DFT results

YLuTa2N4 (space group P-6m2, No. 187), m/n superlattice, m = 2, n = 2 by r2SCAN -> V/N 11.9 Å³/atom
InGaAl2Sb2As2 (space group P2), 1 + 1 superlattice by r2SCAN -> V/N 22.1 Å³/atom